| crystal | space group | case | method | remark | result |
|---|---|---|---|---|---|
| α-quartz SiO2 | P3221 | S on O's site next to Sn on Si's site, charge +1, spin 1/2, about C1 symmetry, nucleus: O with 2 Si at 1.62 Å, 3.3 Å from the atom with the most spin | HSE | - | principal ¹⁷O hyperfine value (smallest in size) -3.97 MHz; principal ¹⁷O hyperfine value (middle in size) -4.00 MHz; principal ¹⁷O hyperfine value (largest in size) -10.3 MHz; core-polarization part of the isotropic ¹⁷O hyperfine coupling 1.45 MHz |
| rhombohedral lanthanum aluminum oxide | #167 | Ca(La)-N(O) pair, most stable geometry for each charge state | HSE | rough, as the host's stress is far from linear; the supercell may bias an open shell's anisotropy; depends on the cell's size; its two charges lie on unlike sites or axes; it may have changed its form; not checked against measurements | transition level above the valence band top at +1% strain under uniaxial stress along [100] in the most favourable orientation (+4/+3) 0.682 eV |